formula  symmetry  case  method  result  lab value
Nb2CN  P4/mmm  biaxial ε∥ = -0.5%, (001) plane  r2SCAN meta-GGA  unit cell dimension a 3.129 Å; lattice parameter c 4.456 Å; calculated density 8.064 g/cm^3; ⟨dNN⟩ 2.212 Å; shortest bond length from C to its first coordination sphere 2.212 Å; first-shell C bond distance (max.) 2.228 Å  -
PbHf3Se8  Cmmm  uniaxial strain ∥ [010]: -0.75%  GGA-PBEsol  unit cell dimension a 8.976 Å; cell length b 9.021 Å; lattice parameter c 7.894 Å; calculated density 7.140 g/cm^3; ⟨dNN⟩ 2.616 Å; shortest bond length from Hf to its first coordination sphere 2.571 Å  -
BeZnSeTe  Pmm2  biaxial ε∥ = +3.6%, (100) plane  PBE+D3(BJ)  unit cell dimension a 3.906 Å; cell length b 4.101 Å; lattice parameter c 5.925 Å; calculated density 4.915 g/cm^3; ⟨dNN⟩ 2.467 Å; shortest bond length from Se to its first coordination sphere 2.413 Å  -
B2 NiAl  Pm-3m  +2% uniaxial strain along [111]  GGA-PBEsol  unit cell dimension a 2.874 Å; calculated density 5.994 g/cm^3; ⟨dNN⟩ 2.476 Å; shortest bond length from Ni to its first coordination sphere 2.476 Å; first-shell Ni bond distance (max.) 2.529 Å; ⟨ε⊥⟩ -0.402 %  unstrained NiAl (CsCl type, Pm-3m): a = 2.874 Å (single crystal, 298 K); unstrained NiAl (Pm-3m): density 6.05 g/cm³
Sb4Se3Te3  C2/m  -  GGA-PBEsol  unit cell dimension a 20.04 Å; cell length b 4.140 Å; lattice parameter c 7.120 Å; calculated density 6.254 g/cm^3; ⟨dNN⟩ 2.871 Å; lattice angle β of the conventional cell 95.69 °  -
In5GaAs6  P-4m2  at 0.5 GPa  r2SCAN meta-GGA  unit cell dimension a 4.254 Å; lattice parameter c 18.09 Å; calculated density 5.548 g/cm^3; ⟨dNN⟩ 2.596 Å; shortest bond length from In to its first coordination sphere 2.627 Å; first-shell In bond distance (max.) 2.633 Å  -
RuO4  P-43n  at 0.5 GPa  r²SCAN+D3(BJ)  unit cell dimension a 8.263 Å; calculated density 3.887 g/cm^3; ⟨dNN⟩ 1.688 Å; shortest bond length from O to its first coordination sphere 1.688 Å; first-shell O bond distance (max.) 1.688 Å; relative change in volume ΔV/V0 -2.907 %  RuO4 (orthorhombic) at ambient pressure: density 3.29 g/cm³ (294 K)
In5Sb4Bi  R3m  biaxial ε∥ = +2.4%, (0001) plane  GGA-PBEsol  unit cell dimension a 4.755 Å; lattice parameter c 55.85 Å; calculated density 5.785 g/cm^3; ⟨dNN⟩ 2.844 Å; shortest bond length from In to its first coordination sphere 2.830 Å; first-shell In bond distance (max.) 2.908 Å  -
Bi5SbSe4Te5  Cm  -  PBE+D3(BJ)  unit cell dimension a 22.12 Å; cell length b 4.260 Å; lattice parameter c 10.98 Å; calculated density 7.590 g/cm^3; ⟨dNN⟩ 2.959 Å; lattice angle β of the conventional cell 116.3 °  -
HfTaAlC  P-3m1  P-3m1 atomic arrangement with 0% mixed pairs  r2SCAN meta-GGA  unit cell dimension a 3.164 Å; lattice parameter c 14.13 Å; calculated density 10.80 g/cm^3; ⟨dNN⟩ 2.378 Å  -
Ta2Nb2AsBi3  C2  -  DFT-LDA  unit cell dimension a 5.218 Å; cell length b 12.20 Å; lattice parameter c 5.206 Å; calculated density 12.52 g/cm^3; ⟨dNN⟩ 2.710 Å; lattice angle β of the conventional cell 90.02 °  -
BaSrTi2O6  P4mm  biaxial ε∥ = -1%, (110) plane  GGA-PBEsol  unit cell dimension a 3.921 Å; lattice parameter c 7.865 Å; calculated density 5.723 g/cm^3; ⟨dNN⟩ 2.081 Å; shortest bond length from O to its first coordination sphere 1.853 Å; first-shell O bond distance (max.) 2.000 Å  -
Li4SrSe2I2  P4/mmm  -  GGA-PBEsol  unit cell dimension a 4.682 Å; lattice parameter c 11.25 Å; calculated density 3.548 g/cm^3; ⟨dNN⟩ 2.677 Å; shortest bond length from Se to its first coordination sphere 2.471 Å; first-shell Se bond distance (max.) 2.471 Å  -
RuPtAgAl  F-43m  -  GGA-PBEsol  unit cell dimension a 6.156 Å; calculated density 12.27 g/cm^3; ⟨dNN⟩ 2.666 Å  -
HfZrGe2O8  I-4  biaxial ε∥ = -3%, (001) plane  r2SCAN meta-GGA  unit cell dimension a 4.717 Å; lattice parameter c 10.83 Å; calculated density 7.484 g/cm^3; ⟨dNN⟩ 1.808 Å; shortest bond length from Ge to its first coordination sphere 1.753 Å; first-shell Ge bond distance (max.) 1.753 Å  -
tetragonal BaO2  I4/mmm  -  GGA-PBE  unit cell dimension a 3.835 Å; lattice parameter c 6.919 Å; calculated density 5.527 g/cm^3; ⟨dNN⟩ 1.903 Å; shortest bond length from Ba to its first coordination sphere 2.710 Å; first-shell Ba bond distance (max.) 2.813 Å  a = 3.806, c = 6.841 Å (C11), density 5.43 g/cm³ (tetragonal)
ZnPbSSe  P3m1  -  rev-vdW-DF2  unit cell dimension a 4.074 Å; lattice parameter c 7.892 Å; calculated density 5.616 g/cm^3; ⟨dNN⟩ 2.515 Å  -
BaPbZr2O6  Pmm2  -  GGA-PBEsol  unit cell dimension a 4.160 Å; cell length b 8.311 Å; lattice parameter c 4.196 Å; calculated density 7.131 g/cm^3; ⟨dNN⟩ 2.175 Å; shortest bond length from O to its first coordination sphere 2.004 Å  -
V4CN3  Pm-3m  -  r2SCAN meta-GGA  unit cell dimension a 4.115 Å; calculated density 6.142 g/cm^3; ⟨dNN⟩ 2.058 Å; shortest bond length from V to its first coordination sphere 2.058 Å; first-shell V bond distance (max.) 2.058 Å  -
Sc2InAlN4  P4/mmm  uniaxial strain ∥ [001]: -1%  GGA-PBEsol  unit cell dimension a 3.152 Å; lattice parameter c 8.806 Å; calculated density 5.462 g/cm^3; ⟨dNN⟩ 2.095 Å; shortest bond length from In to its first coordination sphere 2.229 Å; first-shell In bond distance (max.) 2.391 Å  -
In6Te3Se2S  -  sheet  PBE+D3(BJ)  unit cell dimension a 4.212 Å; cell length b 11.64 Å; ⟨dNN⟩ 2.724 Å; z_max − z_min of the atomic positions 12.84 Å  -
IrPtO4  P-3m1  biaxial ε∥ = +1.6%, (0001) plane  PBE+D3(BJ)  unit cell dimension a 3.195 Å; lattice parameter c 8.212 Å; calculated density 10.32 g/cm^3; ⟨dNN⟩ 2.047 Å; shortest bond length from O to its first coordination sphere 2.037 Å; first-shell O bond distance (max.) 2.056 Å  -
In3NPAs  Imm2  -  GGA-PBEsol  unit cell dimension a 4.010 Å; cell length b 4.014 Å; lattice parameter c 16.74 Å; calculated density 5.724 g/cm^3; ⟨dNN⟩ 2.398 Å; shortest bond length from As to its first coordination sphere 2.578 Å  -
Ag  R-3m  -  r2SCAN meta-GGA  unit cell dimension a 2.908 Å; lattice parameter c 21.32 Å; calculated density 10.33 g/cm^3; ⟨dNN⟩ 2.902 Å; minimum distance from Ag to any other atom 2.902 Å  Ag (cubic close-packed, Fm-3m): density 10.5 g/cm³